HfScPTe (R3m) / DFT-r2SCAN / position of the reflectivity dip: 480 nm / reflectivity at the dip wavelength: 36 %
SrBaPI (R3m) / r2SCAN+rVV10 / mean Bader charge on barium atoms: 1.34 e / mean Bader charge on strontium atoms: 1.46 e / mean Bader charge on phosphorus atoms: -1.97 e / mean Bader charge on iodine atoms: -0.84 e
RhLiCsF6 (P312) / DFT-HSE06 / computed band gap: 2.35 eV
PtRh2Fe (P4/mmm) / DFT-r2SCAN / reflectance at 450 nm: 72 % / reflectance at 550 nm: 74 % / reflectance at 633 nm: 71 % / reflectance at 650 nm: 71 %
Ir2RuSc3 (P-3m1) / DFT-r2SCAN / 3d orbital population per Sc atom (occupied states): 1.9 / Sc 3d-band center vs. EF (occupied states): -2.34 eV / 4d orbital population per Ru atom (occupied states): 7.5 / Ru 4d-band center vs. EF (occupied states): -1.79 eV / 5d orbital population per Ir atom (occupied states): 8.1 / Ir 5d-band center vs. EF (occupied states): -2.70 eV
BeFrF3 (Pnma) / DFT-r2SCAN / convex hull distance ΔE_hull: 2 meV per atom / crystallographic density Dx: 4.98 g/cc / formation energy E_f calculated with spin–orbit coupling (SOC): -3.346 eV/atom
HfNI (Pmmn) / r2SCAN+rVV10 / formation enthalpy: -1.68 eV/atom
Ga2Ir2Sr2B (C2/m) / DFT-r2SCAN / mean Bader charge on strontium atoms: 1.41 e / mean Bader charge on iridium atoms: -1.46 e / mean Bader charge on gallium atoms: -0.06 e / mean Bader charge on boron atoms: 0.24 e